- V_Si in the near-interface region of an amorphous SiO2/amorphous InGaZnO4 heterostructure, 1.8 Å into the amorphous SiO2 from interface 1: r²SCAN (remark: one site in one model; includes a wider rearrangement of the stack; an unsure charge correction; the same calculation in HSE06 missed its lab check) ε(0/-2) − E_VBM, a-InGaZnO4 1.07 eV, ε(-2/-4) − E_VBM, a-InGaZnO4 1.40 eV